DFT results

r2SCAN run on double perovskite NaLaMgWO6 in C2/m, no. 12 finished: electron DOS mass mde = 3.0 m0, electron effective density of states (Nc) at 300 K = 1.3e+20 cm^-3, ΔE to next CB = 0.18 eV, effective mass of a hole (m*h) = 4.0 m0, DOS effective mass m*_DOS (holes) = 6.7 m0, hole effective density of states (Nv) at 300 K = 4.3e+20 cm^-3